We ran r²SCAN+rVV10 on Dy3 K4 Pu1 S8 (R-3m) and found that its electron density of states mass is 9.4 m_e, its effective density of conduction states at 300 K is 7.2e+20 per cm³, its distance to the next conduction band of its spin is 0.03 eV, its distance to the conduction bottom of the other spin is 0.40 eV, its hole density of states mass is 13 m_e and its effective density of valence states at 300 K is 1.2e+21 per cm³. We ran r²SCAN on S3 Sc2 (Pnma) and found that its electron density of states mass is 1.8 m_e, its effective density of conduction states at 300 K is 6e+19 per cm³, its distance to the next conduction band is 0.00 eV, its hole mass is 0.75 m_e, its hole density of states mass is 1.0 m_e and its effective density of valence states at 300 K is 2.5e+19 per cm³. We ran r²SCAN on B6 O18 Sr7 Zr1 (R-3) and found that its electron density of states mass is 1.8 m_e, its effective density of conduction states at 300 K is 6e+19 per cm³, its distance to the next conduction band is 0.15 eV, its hole mass is 8.8 m_e, its hole density of states mass is 16 m_e and its effective density of valence states at 300 K is 1.6e+21 per cm³. We ran r²SCAN+rVV10 on Bi1 Cs2 Li4 Sb1 (Pmm2) and found that its electron density of states mass is 0.24 m_e, its effective density of conduction states at 300 K is 2.9e+18 per cm³, its distance to the next conduction band is 0.51 eV, its hole mass is 0.43 m_e, its hole density of states mass is 1.1 m_e and its effective density of valence states at 300 K is 2.8e+19 per cm³.